Calculated properties

According to transition-state theory on rev-vdW-DF2//r2SCAN+rVV10, the reaction MeSH → CH3S* + H* (MeSH = methanethiol) on bare Ru(0001) (1.01 nm² cell, gas at 10 Pa) (remark: this method missed its lab check on sticking probabilities; with estimated vibrations) has a log10 of the rate constant of the reaction from the adsorbed state in s⁻¹ (250 °C) of 11.2.
According to transition-state theory on rev-vdW-DF2//r2SCAN+rVV10, the reaction O-[C4H12NSi]* + CoCp2 → O-Co(C5H5)* + [C4H12NSi]C5H5 (CoCp2 = bis(cyclopentadienyl)cobalt) at a full inhibitor layer of bis(dimethylamino)dimethylsilane (bound by SiMe2(NMe2)2 + H* → SiC4H12N* + C2H7N; 2.1 per nm²), less one molecule per cell, on amorphous SiO₂ surface with an OH density of 4.1 nm⁻² (1.45 nm² cell, gas at 10 Pa) (remark: not checked against measurements; from a constrained structure, not a true saddle; one patch of a glass that a learned potential made; the reference layer relaxed to a lower form; the slab has a lower form; with estimated vibrations) has a log10 of the rate constant of the reaction from the adsorbed state in s⁻¹ (250 °C) of -20.0.
According to transition-state theory on rev-vdW-DF2//r2SCAN+rVV10, the reaction [C5H7O2]* + HfCl4 → Cl* + [C5H7O2]HfCl3 at a full inhibitor layer of acetylacetone (enol) (bound by Hacac + NH2* → C5H7O2* + NH3; 3.4 per nm²) on amorphous Si3N4 with 4.3 NH2 and 4.3 NH per nm² (1.16 nm² cell, gas at 10 Pa) (remark: not checked against measurements; its edge-sharing tetrahedra may be unusually reactive; one patch of a glass that a learned potential made; the slab has a lower form; with estimated vibrations) has a log10 of the rate constant of the reaction from the adsorbed state in s⁻¹ (250 °C) of -17.5.
According to transition-state theory on HSE06-D3(BJ)//r2SCAN+rVV10, the reaction O-H* + HfCp2Me2 → O-Hf(C5H5)Me2* + CpH (HfCp2Me2 = bis(cyclopentadienyl)dimethylhafnium) at a full inhibitor layer of acetylacetone (enol) (bound by Hacac + OH* → C5H7O2* + H2O; 3.3 per nm²) on amorphous HfO₂ surface with an OH density of 6.7 nm⁻² (1.19 nm² cell, gas at 10 Pa) (remark: not checked against measurements; from a constrained structure, not a true saddle; one patch of a glass that a learned potential made; with estimated vibrations) has a log10 of the rate constant of the reaction from the adsorbed state in s⁻¹ (250 °C) of -29.1.
At the transition-state theory on HSE06-D3(BJ)//r2SCAN+rVV10 level, the reaction [C4H12NSi]* + Mo(CO)6 → [C4H12NSi]Mo(CO)5* + CO at a full inhibitor layer of bis(dimethylamino)dimethylsilane (bound by SiMe2(NMe2)2 + H* → SiC4H12N* + C2H7N; 1.8 per nm²), less one molecule per cell, on amorphous Al₂O₃ surface with an OH density of 7.2 nm⁻² (1.11 nm² cell, gas at 10 Pa) (remark: not checked against measurements; one patch of a glass that a learned potential made; the slab has a lower form; with estimated vibrations) shows a log10 of the rate constant of the reaction from the adsorbed state in s⁻¹ (250 °C) of -4.1.
According to transition-state theory on rev-vdW-DF2//r2SCAN+rVV10, the reaction [C4H10N]* + HfCp(NMe2)3 → NMe2* + [C4H10N]Hf(C5H5)(NMe2)2 (HfCp(NMe2)3 = (cyclopentadienyl)tris(dimethylamido)hafnium) at a full inhibitor layer of butylamine (bound by BuNH2 → C4H10N* + ½ H2; 6.1 per nm²), less one molecule per cell, on clean W(110) (1.48 nm² cell, gas at 10 Pa) (remark: not checked against measurements; from a constrained structure, not a true saddle; with estimated vibrations) has a log10 of the rate constant of the reaction from the adsorbed state in s⁻¹ (250 °C) of -70.1.